formula	symmetry	system	method	formation energy [eV per atom]	observed
Mn5Ga3	P4/mmm	-	DFT (r2SCAN)	-0.18	-
tetragonal AgCuZnGeTe$_{4}$	I-4, no. 82	-	r2SCAN+rVV10	-0.17	-
tetragonal RbNaO	P4/nmm, no. 129	-	DFT (r2SCAN)	-1.21	-
MgGaAlS4	I-4	-	DFT (r2SCAN)	-1.23	-
orthorhombic Sr$_{2}$GdCu$_{3}$O$_{7}$	Pmmm, no. 47	-	DFT (r2SCAN)	-2.05	-
antifluorite Rb$_{2}$Te	Fm-3m, no. 225	-	DFT (r2SCAN)	-1.21	-
orthorhombic MgSe$_{2}$O$_{5}$	Pbcn, no. 60	-	DFT (r2SCAN)	-1.42	-
A15 V$_{3}$Al	-	-	DFT (r2SCAN)	-0.18	-
orthorhombic V$_{3}$C	Cmcm, no. 63	-	DFT (r2SCAN)	-0.40	-
orthorhombic BaLu$_{2}$Te$_{4}$	Pnma, no. 62	-	DFT (r2SCAN)	-1.75	-
monoclinic AlNbO4	C2/m	-	DFT (r2SCAN)	-3.09	-
rhombohedral InSiS$_{3}$	R-3, no. 148	-	hybrid DFT (HSE06)	-0.67	-
L12 CrPt$_{3}$	Pm-3m, no. 221	-	DFT (r2SCAN)	-0.34	-
cubic CaCu$_{3}$Ti$_{4}$O$_{12}$	Im-3, no. 204	-	DFT (r2SCAN)	-2.58	-
monoclinic Hf$_{4}$C$_{2}$O	C2/m, no. 12	-	DFT (r2SCAN)	-1.41	-
trigonal PdThSe$_{2}$	P3m1, no. 156	-	rev-vdW-DF2	-1.25	-
tetragonal Fe$_{5}$GeB$_{2}$	I4/mcm, no. 140	-	DFT (r2SCAN)	-0.16	-
KAlH4	Pnma	-	DFT (r2SCAN)	-0.27	formation enthalpy -183.7 kJ/mol (single crystal, 298 K)
monoclinic Co$_{3}$O$_{2}$F$_{4}$	P2$_{1}$/c, no. 14	-	r2SCAN+U	-1.84	-
rhombohedral BaSr$_{2}$(PO$_{4}$)$_{2}$	R-3m, no. 166	-	r2SCAN0	-3.20	-
orthorhombic MgMnN$_{2}$	Pna2$_{1}$, no. 33	spin-paired calculation	DFT (r2SCAN)	-0.49	-
monoclinic ScWO$_{4}$	P2/c, no. 13	-	r2SCAN+U	-2.88	-
tetragonal CsCd$_{4}$As$_{3}$	P4/mmm, no. 123	-	hybrid DFT (HSE06)	-0.32	-
Ni8PdS8	Fm-3m	-	DFT (r2SCAN)	-0.45	-
triclinic Ba$_{3}$Te$_{4}$O$_{11}$	P-1, no. 2	-	r2SCAN+rVV10	-2.00	-
orthorhombic BaNiZn$_{2}$	Cmcm, no. 63	-	DFT (r2SCAN)	-0.21	-
orthorhombic ScAl$_{3}$N$_{4}$	Amm2, no. 38	-	DFT (r2SCAN)	-1.57	-
Zr5Ir3	P63/mcm	-	DFT (r2SCAN)	-0.81	-
tetragonal LiLaAlGe$_{2}$	I-4m2, no. 119	-	DFT (r2SCAN)	-0.65	-
tetragonal MnCoAl$_{5}$	P4/mmm, no. 123	-	DFT (PBEsol)	-0.23	-
monoclinic FeSiB	C2/m, no. 12	-	DFT (r2SCAN)	-0.17	-
orthorhombic BaSi$_{2}$O$_{2}$N$_{2}$	Pbcn, no. 60	-	r2SCAN+rVV10	-2.35	-